Simulation summary

| Crystal | Symmetry | Case | Method | Volume [Å³ per atom] |
|---|---|---|---|---|
| Hf1 La1 N1 O2 | Pmma, #51 | at 9 GPa | r2SCAN | 13.4 |
| Ba1 O6 Sn1 Sr1 Zr1 | P4/nmm, #129 | - | SevenNet-0+D3(BJ) (machine-learned potential) | 14.4 |